Simulation summary

Compound & Symmetry & Theory & Density [g/cm³] & Energy above competing phases [meV/atom] & Cohesive energy [eV/atom] & observed \\
\hline
inverse spinel magnesium orthostannate & Imma, no. 74 & DFT-r2SCAN & 4.76 & 10 & 5.08 & Mg2SnO4 (Fd-3m): density 4.74 g/cm³ \\